Simulation summary

* In2AlAsSb2 in P3m1, Sn incorporated on the Al sublattice (Sn_Al), sublattice concentration 1/4: SevenNet-0 (machine-learned potential) energy of substitution 0.34 eV
* PdTe2 in Pa-3, Pt incorporated on the Pd sublattice (Pt_Pd), sublattice concentration 1/8: AM05 energy of substitution 0.11 eV